First-principles data

When a threefold-coordinated Si atom with one dangling bond and three O neighbours, near the interface between SiO2 and Si0.75Ge0.25(001) strained to the Si lattice (3.6 Å into the amorphous SiO2 from interface 2, total charge 0, reaction: Si• + H2S → Si-SH + H) is calculated with HISS (remark: one path at one site in one model; not checked against measurements), the energy change from the isolated neutral dangling bond and gaseous H2S to the initial state is 0.07 eV, the energy of the transition state with respect to the neutral dangling bond plus free H2S is 0.28 eV and the FS energy referenced to the separated reactants, neutral dangling bond and gas-phase H2S is 0.08 eV.
We ran optB88-vdW//rev-vdW-DF2 on the reaction H2O2* → OOH* + H* on Ir(111) precovered with 1.9 (EtCp) per nm² (1.61 nm² cell) (remark: the same calculation in rev-vdW-DF2 missed its lab check on clean surfaces' barriers; an adsorbed state may be short-lived) and found that its reverse activation energy relative to the separately adsorbed products is 0.49 eV.
We ran ωB97X-D3(BJ) on the gas-phase reaction Hf(CH3O)(MeCp)2(CH3) + cyclo[OSiH2OSiH2OSiH2] → Hf(OSiH2OSiH2OSiH2OCH3)(MeCp)2(CH3) (second reactant: a molecular model of a siloxane ring of three Si; surface modeled: silica) and found that its Hirshfeld charge at the Hf center of the product is 0.58 e and its net atomic charge on the product's reaction-site Si from Hirshfeld population analysis is 0.47 e.
We ran LDA on r²SCAN+rVV10 geometries on an isolated slab with 8 metal-atom layers built from bulk ferroelectric Pca21 Hf0.5Zr0.5O2 in the (101) orientation (3 NH3 adsorbed for every 37 Å² of each face, alternately stacked Hf and Zr planes, polar direction parallel to c) (remark: not checked against measurements) and found that its E_rel of the parent crystal (reference: bulk monoclinic P21/c) is 43.3 meV per cation.
We ran DFT-HSE06 on an aluminum–titanium defect pair (Al_Hf–Ti_Hf) in monoclinic HfO2 [P2_1/c] (charge 0, spin 1/2, about C1 symmetry, nucleus: O with 1 Al at 1.85 Å and 2 Hf at 2.03 to 2.13 Å, 2.68 Å from the atom with the most spin) (remark: a lower, rearranged state exists) and found that its ¹⁷O isotropic hyperfine coupling constant is -6.25 MHz, its A_dip(¹⁷O) (A∥ = A_iso + 2A_dip) is -5.30 MHz, its ¹⁷O nuclear quadrupole coupling e²Qq/h is -1.12 MHz, its EFG asymmetry parameter η is 0.41, its Voronoi spin population of the atom is 0.028 electrons and its l = 0 projected spin population in the atom's PAW sphere is 0.001 electrons.
We ran rev-vdW-DF2 on the band of the C-H stretch of CH2 bonded to two C (the higher in wavenumber of 2 such; one mode per cell) at the reacting site after the step Ru(chd)(CO)3 → Ru(chd)(CO)2* + CO (chd = 1,3-cyclohexadiene) on OH-terminated α-cristobalite SiO2(101) with 4.9 single Si-OH groups per nm² (1.6 nm² per periodic cell) (remark: the product may have lower forms) and found that its d_avg of the bonds involved in the stretching mode is 1.103 Å.
When RuCp2 adsorbed on Ru(10-15) precovered with 11.8 H per nm² (slab cell with a surface area of 1.69 nm²) is calculated with rev-vdW-DF2 (remark: an adsorbate's ring lies on the surface, and has nearly left its metal), the Bader net charge Q_ads is -0.35 e, the work function change upon adsorption, ΔΦ is -1.13 eV and the wavenumber of the stiffest harmonic adsorbate mode is 3139 1/cm.
When the reaction O-ZnMe* + H2O → O-Zn(OH)* + CH4 (co-reactant's ligand exchange; following O-H* + ZnMe2 → O-ZnMe* + CH4; the grafted Zn is bonded to two O of the surface) on amorphous InGaZnO4 with a surface OH density of 6.9 nm⁻² (A_cell = 1.16 nm²) is calculated with rev-vdW-DF2//r²SCAN+rVV10 (remark: not checked against measurements; one patch of a glass that a learned potential made), the reactant Ead (negative for exothermic adsorption) is -0.86 eV, the E_rxn (non-interacting reactants to non-interacting products) is -0.14 eV, the E(separated products) − E(separated reactants) at the best site found is -0.71 eV, the pre-desorption reaction energy E_rxn (vs. separated reactants) is -0.35 eV and the desorption energy E_des of the gaseous product is 0.20 eV.
We ran HISS on Ge on Ga's site with added H near the interface of Si3N4 on the polar faces of GaN (3.2 Å from the Si3N4/Ga-face GaN(0001) interface (interface 1), on the GaN side) (remark: one site in one model; shallow levels aren't counted; the passivant doesn't stay bonded at the defect; its depth differs with its charge) and found that its most stable defect charge state with the Fermi energy at the valence-band maximum of GaN is 2 e and its q (EF at GaN CBM) is 0.00 e.
When a wurtzite-phase GaN(0001) capacitor with SrO-terminated SrVO3(001) top and bottom electrodes shorted together (8 cation planes thick, cubic perovskite SrVO3 strained to fit the film, abrupt single-domain model, at the interface that the polarization points toward) is calculated with r²SCAN+rVV10 (remark: not checked against measurements; an electrode reconstructed), the interlayer spacing between the last cation layer of the film and the first electrode layer is 2.37 Å, the first-layer buckling of the electrode is 0.80 Å, the QTAIM charge per unit area on the closer half of the electrode is -1.58 e/nm², the Bader atomic charge averaged over the film's outermost N atoms is -1.60 e and the maximum protrusion of film nitrogen beyond the film's outermost cations is -0.31 Å.
When the indium–vacancy pair (In_Ge–Va_Ge) in diamond-cubic Ge (μ_tot(q = -2) = 1 μB, μ_tot(q = -3) = 0 μB) is calculated with DD-r²SCAN (remark: it has rearranged away from the named sites; depends on the cell's size; such values missed their lab check), the vertical emission energy for radiative electron capture at charge state -2 is 0.11 eV, the vertical optical transition energy for electron ionization at q = -3 is 0.16 eV, the Eem for hole capture at q = -3 (vertical, if radiative) is 0.55 eV and the vertical photoionisation energy for hole release from charge state -2 is 0.59 eV.
When a Zn atom (bonded to 4 O; 3.18 Å from the defect) at interstitial H (charge +1; as a hydroxyl; nearest metals In at 2.5 Å, In at 2.6 Å, In at 2.7 Å, Ga at 2.7 Å and Zn at 3.0 Å) in amorphous multicomponent oxide with In, Ga and Zn cations in a mole ratio of 5:1:6 is calculated with DFT-r2SCAN (remark: such values missed their lab check; a learned potential made the glass), the ⁶⁷Zn quadrupole coupling constant (C_Q) is -18.0 MHz and the EFG asymmetry parameter η is 0.35.